DFT results

compound & system & method & remark & result \\
\hline
Ru(CH$_2$CHCH$_2$)/Ru(0001) & - & RPBE//rev-vdW-DF2 & the same calculation in rev-vdW-DF2 missed its lab check & formation energy referenced to solid Ru and gas-phase CH$_4$ and H$_2$ 3.75 eV \\
interstitial N$_2$ in a-InGaZnO with In:Ga:Zn = 10:1:1 & E$_F$ = E$_{CBM}$, with respect to N$_2$(g), site bordering a void, geometry at charge 0: N$_2$ molecule, one N with d(N–In) = 2.61 Å, the other without metal bonds & HSE06 (relaxed in HSE06) & a learned potential made the glass; not checked against measurements; without dispersion; one site in one model & formation energy in charge state 0 1.82 eV \\
F_i in a-InGaZnO$_4$ (quench rate 270 K/ps) & site where it relaxes to a fluoride ion in the -1 charge state, F coordinated to two Ga (2.05, 2.07 Å) and one Zn (2.12 Å), Fermi level at the CBM, referenced to ½F$_2$ & r²SCAN & a learned potential made the glass; not checked against measurements; one site in one model; includes a lasting rearrangement of the glass & formation energy in charge state -1 -3.24 eV \\
SiCl$_2$SiCl$_3$ surface species on a TaSi$_2$(10$\bar{1}$2) slab with silicon termination & - & RPBE//rev-vdW-DF2 & the same calculation in rev-vdW-DF2 missed its lab check & reaction energy to form it from the gases HCl, SiH$_4$ and H$_2$ -3.34 eV \\
SiH$_3$ on (010)-oriented NiSi with a mixed Ni/Si terminating layer (crystal axes chosen so that b < a < c) & - & r²SCAN+rVV10//rev-vdW-DF2 & the same calculation in rev-vdW-DF2 missed its lab check; a pose with a barely broken bond is lower; some starts fell apart, so it may be short-lived & formation energy w.r.t. SiH$_4$(g) + H$_2$(g) -1.03 eV \\
Ir(CO)$_3$/Ir(111) & - & RPBE//rev-vdW-DF2 & the same calculation in rev-vdW-DF2 missed its lab check & ΔE$_{form}$ (ref. Ir(s), CH$_4$(g), H$_2$O(g), H$_2$(g)) 4.57 eV \\
PO/Mo(321) & - & rev-vdW-DF2 & this method missed its lab check & reaction energy to form it from the gases H$_2$O, PH$_3$ and H$_2$ -3.05 eV \\
one added water molecule (whole or as two hydroxyls) in amorphous Ga-Zn oxide (Ga:Zn = 1:5) & at a site beside a void where it rests at charge 0 as two hydroxyls, with O bonded to Zn at 2.01 Å, Zn at 2.05 Å, Zn at 2.09 Å, and O bonded to Ga at 1.94 Å, Zn at 2.07 Å, Zn at 2.12 Å, Fermi level at the conduction band minimum, against water vapour & r²SCAN & a learned potential made the glass; not checked against measurements, and a related check on crystals missed; without dispersion; one site in one model; includes a lasting rearrangement of the glass & formation energy in charge state 0 -1.38 eV \\
NbHCp adsorbed on Si-terminated NbSi2(10-12) & - & optB88-vdW//rev-vdW-DF2 & the same calculation in rev-vdW-DF2 missed its lab check & formation energy referenced to solid Nb and gas-phase CH$_4$ and H$_2$ 2.93 eV \\
SiClN(CH3)2 adsorbed on Ni-terminated δ-Ni2Si(100) (axes b < a < c) & - & r²SCAN+rVV10//rev-vdW-DF2 & the same calculation in rev-vdW-DF2 missed its lab check & formation energy w.r.t. CH$_4$(g), NH$_3$(g), SiH$_4$(g), HCl(g) and H$_2$(g) -1.18 eV \\
atomic H adsorbed on Co/Si-terminated CoSi(100) precovered with 20.5 Co per nm² & A = 1.17 nm² & RPBE//rev-vdW-DF2 & the same calculation in rev-vdW-DF2 missed its lab check on clean surfaces & formation energy E$_f$ with respect to gaseous H$_2$ -0.45 eV; adsorption energy relative to that on the clean surface (positive = destabilized) -0.33 eV \\
Co(CH2CHCH2) adsorbed on Si-terminated CoSi2(111) precovered with 16.1 Si per nm² & 1.12 nm² cell & optB88-vdW//rev-vdW-DF2 & the same calculation in rev-vdW-DF2 missed its lab check on clean surfaces & formation energy referenced to solid Co and gas-phase CH$_4$ and H$_2$ 2.17 eV; adsorption energy relative to that on the clean surface (positive = destabilized) 0.44 eV \\